Simulation summary

Q: What does r2SCAN give for the (001) face of TiTaFe$_{4}$Al$_{2}$ (space group P4/mmm, No. 123)?
A: The γ$_{surf}$ is 2.2 J m-2.

Task: estimate the r2SCAN result for IrTaO4 (space group P-421m).
Answer: heat of formation -2.1 eV per atom

Q: What does r2SCAN give for the (21$\bar{3}$1) face of Sr$_{3}$Al$_{3}$Ge$_{2}$SbO$_{14}$ (space group P321, No. 150) (remark: may be polar)?
A: The γ$_{surf}$ is 1.4 J m-2.

Task: estimate the r²SCAN+rVV10 result for the (10$\bar{1}$) face of LiCa$_{2}$YMg$_{2}$S$_{6}$ (space group C2/m, No. 12).
Answer: γ$_{surf}$ 0.6 J m-2